DFT results

At the HSE06 level, aluminum arsenate (AlAsO4) [Cmmm] (temperature: 300) shows a largest eigenvalue of the κ_l tensor at 300 K (HSE06 + BTE) of 70.75 W/(m·K), a direction-averaged LTC in the isotopically pure limit at 300 K (phonon BTE at the HSE06 level) of 50.26 W/(m·K), a Γ_4ph/Γ_total of heat-carrying modes (300 K, BTE, HSE06) of 3.9 %, a mean free path above which phonons carry half of the heat at 300 K (Boltzmann transport, HSE06) of 74.2 nm, a lattice thermal conductivity along the a axis at 300 K from the Boltzmann transport equation with HSE06 of 25.88 W/(m·K) and a κ_ph,b (300 K, HSE06 BTE) of 53.84 W/(m·K).

At the r²SCAN+U+rVV10 level, CoOCl [Pmmn] shows a shear modulus of 29 GPa and an elastic modulus (E) of 71 GPa.

According to r2SCAN, CdZn3Sb8O16 [P222] has a formation energy of -1.42 eV atom⁻¹.

At the Boltzmann transport with scattering in proportion to the density of states (r²SCAN's bands fitted to HSE06's, with spin-orbit coupling) level, LaScPd2BiSb [P-4m2] (temperature: 300, bands: hse06, doping: 20) shows a thermopower at 300 K for electron doping of 10²⁰ cm⁻³ in the DOS scattering model of -157 μV/K and a Seebeck coefficient α at 300 K for 10²⁰ cm⁻³ hole doping with relaxation time τ ∝ 1/DOS of 32 μV/K.

At the Boltzmann transport at a constant relaxation time (r²SCAN's bands fitted to HSE06's, with spin-orbit coupling) level, HfMoTeSe3 [P-3m1] (temperature: 300, bands: hse06, doping: 20) shows a thermopower at 300 K for hole doping of 10²⁰ cm⁻³ within the constant scattering time approximation of 95 μV/K, a p-type conductivity mass at 300 K and a doping level of 10²⁰ cm⁻³ of 0.59 m_e, a complexity factor (p-type, 10²⁰ carriers/cm³, 300 K) of 1.4, a peak thermoelectric power factor (PF) for holes at 300 K with a constant relaxation time of 10 fs of 4.5 μW/(cm K²), a (S²σ)_max for hole doping along the highest-PF axis (CRTA, τ = 10 fs, T = 300 K) of 6.7 μW/(cm K²) and a ratio of the maximum p-type power factor along the best axis to the worst-axis power factor at the same carrier concentration and 300 K of 1000.

According to r2SCAN, the (10-10) surface of K3Na4Mn12Ga4As12Te4 [P-3m1] has a γ_surf of 0.52 J/m^2.

At the PBEsol, with HSE06's band energies level, GeSi4O2S4 [I-4m2] (carriers: both) shows a τ_m (holes) of 14 fs, a p-type Seebeck coefficient magnitude predicted by that model for 10¹⁸ carriers/cm³ of 500 μV/K, an acoustic-phonon share of the inverse hole mobility 1/μ_h (nearest 5%) of 0.00 %, a density of states effective mass m*_d of holes from HSE06 bands of 1.52 m_e and a μ_amb of 39 cm² V⁻¹ s⁻¹.

According to HSE06, BiTa3O9 [Pc] has a computed minimum direct band gap of 4.43 eV, a computed band gap including spin-orbit coupling of 4.18 eV, a ρ of 8.86 g cm⁻³ and a decomposition energy (negative if stable) of 19 meV/atom.

According to r²SCAN+U, Fe4B6O13 [I-42m] has a shear modulus of 76 GPa and an elastic modulus (E) of 202 GPa.

According to r2SCAN, MgAuZn(112) surface [P4/nmm] has a vacuum work function of 4.13 eV.

According to r2SCAN, pyrite-type CdS2 [Pa-3] has a ρ of 4.59 g cm⁻³, a decomposition energy (negative if stable) of 51 meV/atom and a cohesion energy of 2.82 eV atom⁻¹.

At the r2SCAN level, Sc2ON [P4/mmm] shows a volume per atom of 11.1 Å3/atom.